We ran DFT (PBE) on the point defect V_H⁰ in hexagonal Sc2H3P3O9 (P63/m) (supercell size: 34 atoms) and found that its total magnetization of the cell is 1 μ_B and its highest spin moment of any atom is 0.098 μ_B. When orthorhombic Si2P2S(0 1 0) surface (Cmc21) (d_slab = 9.4 Å) is calculated with DFT (PBE), the calculated minimum direct energy gap is 1.325 eV. When the (110) surface of RuCoAl2 (P4/mmm) (8.2 Å film) is calculated with r2SCAN meta-GGA, the N(E) within ~0.2 eV of E_F is 0.764 states/eV per atom. We ran HSE06@PBE on a (11-20) film of KYF4 (about 8 Å thick (on the ordered crystal's own axes)) and found that its valence band maximum below the vacuum level is 9.43 eV. We ran DFT (PBEsol) on Sb substituting for Si (site 3 of 3) in Sn2GeSi5 (Cmm2) (1 in 20) and found that its lattice constant a is 8.126 Å, its lattice constant b is 8.166 Å, its lattice constant c is 5.772 Å, its average nearest-neighbor distance at the 4-coordinate dopant site is 2.702 Å and its atomic volume change ΔΩ/Ω_0 is 1.506 %. When sinoite (disilicon dinitride oxide) is calculated with WC, the calculated max. energy gap near E_F is 5.014 eV and the calculated HOMO-LUMO energy gap ΔE_HL is 5.014 eV. When Nb2WMoS8 (Pmm2) is calculated with r2SCAN meta-GGA, the N(E) within ~0.4 eV of E_F is 0.367 states/eV per atom. When the point defect Mg_Mn in manganese metatitanate-II (1 of 8 replaced) is calculated with LDA+U, the total magnetization of the cell is 5 μ_B and the highest spin moment of any atom is 4.488 μ_B. In the lab, W (Im-3m) shows a mean surface energy of 2.8 J/m² (solid-vapor surface). When α-wolfram(1 1 1) surface (d_slab = 5.5 Å) is calculated with SevenNet-l3i5 (machine-learned potential), the γ_surf is 5.72 J m-2. We ran vdW-DF on hexagonal NiCo2SiGe(11-20) surface (P-6m2) (d_slab = 7.6 Å) and found that its calculated band gap is 0.00 eV. When a neutral Si interstitial in Zn2SiO4 (I-42d) (28-atom cell, from the pure elements) is calculated with r²SCAN+rVV10, the E_f is 4.54 eV. When tetragonal PdNiGe(0 0 1) surface (P4/nmm) (d_slab = 6.2 Å) is calculated with DFT (PBEsol) (remark: doubtful), the N(E) within ~0.2 eV of E_F is 0.115 states/eV per atom.